Calculated properties

Formula, Space group, Method, Optical birefringence at λ = 589 nm (provided ħω is below the direct bandgap), Refractive index at 589 nm (for photon energies below the direct gap)
orthorhombic CaSnSiS4, "Pnma, #62", "r2SCAN+rVV10 with independent particles and HSE06's gap, at 589 nm", 0.212, 2.62
orthorhombic Rb2Hg3S4, "Ibam, #72", "r2SCAN+rVV10 with independent particles and HSE06's gap, at 589 nm", 0.158, 2.42
orthorhombic KMoO2(AsO4), "Fddd, #70", "r2SCAN with independent particles and HSE06's gap, at 589 nm", 0.138, 1.86
orthorhombic Sb8O11, "Imm2, #44", "r2SCAN with independent particles and HSE06's gap, at 589 nm", 0.268, 2.29
monoclinic LiCa3NbN4, "C2/c, #15", "r2SCAN with independent particles and HSE06's gap, at 589 nm", 0.077, 2.40
rhombohedral Li2MgZnN2, "R3m, #160", "r2SCAN+rVV10 with independent particles and HSE06's gap, at 589 nm", 0.014, 2.32
double perovskite Ba2ZnMoO6, -, "r2SCAN with independent particles and HSE06's gap, at 589 nm", 0.000, 2.34
antifluorite K2S, -, "r2SCAN+rVV10 with independent particles and HSE06's gap, at 589 nm", 0.000, 1.82
monoclinic Rb2Hg3Sn2F12, "C2/m, #12", "r2SCAN+rVV10 with independent particles and HSE06's gap, at 589 nm", 0.557, 1.90
hexagonal Na2O2, "P-62m, #189", "r2SCAN+rVV10 with independent particles and HSE06's gap, at 589 nm", 0.221, 1.54
orthorhombic CuGa5Ti2O12, "Pbam, #55", "r2SCAN with independent particles and HSE06's gap, at 589 nm", 0.138, 2.14
orthorhombic Ca2GeS4, "Pnma, #62", "r2SCAN+rVV10 with independent particles and HSE06's gap, at 589 nm", 0.068, 2.18
hexagonal NaBeAs, "P63/mmc, #194", "r2SCAN+rVV10 with independent particles and HSE06's gap, at 589 nm", 0.341, 3.10
orthorhombic Sr5Hg7Ti12O36, "Immm, #71", "r2SCAN with independent particles and HSE06's gap, at 589 nm", 0.038, 2.59
tetragonal KAgMg2F6, "P4/mmm, #123", "r2SCAN with independent particles and HSE06's gap, at 589 nm", 0.002, 1.49
K3In5Se8, P422, "r2SCAN+rVV10 with independent particles and HSE06's gap, at 589 nm", 0.188, 2.79
orthorhombic Na2ZnS2, "Ibam, #72", "r2SCAN+rVV10 with independent particles and HSE06's gap, at 589 nm", 0.097, 2.12
triclinic Hg2Mo2O7, "P-1, #2", "r2SCAN with independent particles and HSE06's gap, at 589 nm", 0.359, 2.31
monoclinic As2P2S4, "C2/c, #15", "r2SCAN with independent particles and HSE06's gap, at 589 nm", 0.046, 2.55
TiO(SO4), Pnma, "r2SCAN with independent particles and HSE06's gap, at 589 nm", 0.161, 1.92
Li2BaGeSe4, I-42m, "r2SCAN+rVV10 with independent particles and HSE06's gap, at 589 nm", 0.035, 2.45
triclinic Ca4Hg3Zn4F18, "P-1, #2", "r2SCAN with independent particles and HSE06's gap, at 589 nm", 0.418, 1.83
orthorhombic Zn2SbBF4, "P212121, #19", "r2SCAN+rVV10 with independent particles and HSE06's gap, at 589 nm", 0.238, 2.16
B3P4N3Se2, P3, "r2SCAN with independent particles and HSE06's gap, at 589 nm", 0.020, 2.09